Computed values

Within r2SCAN+rVV10, anti-Th3P4-type Pr$_4$As$_3$ is found to have a states at the Fermi level of 0.96 per eV per atom.
PtIn$_5$ (#11) was studied in r2SCAN, where its states at the Fermi level equals 0.39 per eV per atom.
IrSn3Ge (C2/m) was studied in r2SCAN, where its states at the Fermi level equals 0.27 per eV per atom.
Y4NiSe3 (Cmmm) was studied in r2SCAN, where its states at the Fermi level equals 0.50 per eV per atom.